Simulation summary

Crystal & Case & Theory & Σq_IAO(outer H2O) [e] \\
\hline
aqueous [Fe(C3H3O4)(H2O)5]⁺ & octahedral, quintet, ligand bound by 1 carboxyl O, protonated at carboxyl O; ligand, in any protonation state: malonate & ωB97M-V/SMD//B3LYP-D4 with 12 explicit outer waters & 0.34 \\
aqueous [WOCl2(OH)3]²⁻ & octahedral, doublet & ωB97M-V/SMD//B3LYP-D4 with 12 explicit outer waters & -0.47 \\
[TaO(H2SiO4)(OH)3(H2O)]²⁻ in aqueous solution & octahedral, singlet, ligand bound by 1 O, protonated at O ×2; ligand, in any protonation state: silicate & ωB97M-V/SMD//B3LYP-D4 with 12 explicit outer waters & -0.50 \\
neutral complex [WCl2(OH)2(H2O)2] in water & octahedral, triplet & ωB97M-V/SMD//B3LYP-D4 with 12 explicit outer waters & 0.30 \\
neutral complex [ReO3(H2PO4)(H2O)2] in water & octahedral, singlet, ligand bound by 1 phosphoryl O, protonated at phosphoryl O ×2; ligand, in any protonation state: phosphate & ωB97M-V/SMD//B3LYP-D4 with 12 explicit outer waters & 0.32 \\
neutral complex [Ru(CH2N5)(OH)(H2O)4] in water & octahedral, singlet, ligand bound by 1 ring N; ligand, in any protonation state: 5-aminotetrazolate & ωB97M-V/SMD//B3LYP-D4 with 12 explicit outer waters & -0.14 \\
[Hf(H3SiO4)2(OH)3(H2O)]- (solvent: water) & octahedral, singlet, ligand bound by 2 O, protonated at O ×6; ligand, in any protonation state: silicate & ωB97M-V/SMD//B3LYP-D4 with 12 explicit outer waters & -0.09 \\
neutral complex [RuO2(C6H6O7)(H2O)] in water & trigonal bipyramidal, triplet, ligand bound by 1 alcohol O and 1 carboxyl O, protonated at carboxyl O ×2; ligand, in any protonation state: citrate & ωB97M-V/SMD//B3LYP-D4 with 12 explicit outer waters & 0.25 \\
[Ce(NO3)(H2O)8]3+ cation in aqueous media & tricapped trigonal prismatic, singlet, ligand bound by 1 O; ligand, in any protonation state: nitrate & ωB97M-V/SMD//B3LYP-D4 with 12 explicit outer waters & 0.94 \\
neutral complex [Cd(CH2N5)2(H2O)4] in water & octahedral, singlet, ligand bound by 2 ring N; ligand, in any protonation state: 5-aminotetrazolate & ωB97M-V/SMD//B3LYP-D4 with 12 explicit outer waters & -0.15 \\
aqueous [Pt(SO4)(OH)(H2O)2]⁻ & square planar, singlet, ligand bound by 1 sulfuryl O; ligand, in any protonation state: sulfate & ωB97M-V/SMD//B3LYP-D4 with 12 explicit outer waters & -0.15 \\
[Ge(H3SiO4)2(OH)4]²⁻ in aqueous solution & octahedral, singlet, ligand bound by 2 O, protonated at O ×6; ligand, in any protonation state: silicate & ωB97M-V/SMD//B3LYP-D4 with 12 explicit outer waters & -0.36 \\